Calculated properties

Crystal, Method, Result
O on Ru(0001), BEEF-vdW (VASP), O adsorption energy at 1/4 ML coverage -2.70 eV; energy of adsorption of additional oxygen from 1/4 up to 1/2 monolayer coverage -2.13 eV; work function change at 1/4 ML 0.35 eV; out-of-plane O vibration frequency at 1/4 monolayer 469 cm⁻¹
pathway for GeHBr insertion into the H₃C-SiH₃ bond, "OrbMol (a learned potential, on PBE0 structures)", insertion barrier relative to separated reactants 100.47 kJ/mol; overall reaction energy -111.90 kJ/mol; singlet–triplet splitting of the attacking species 156.26 kJ/mol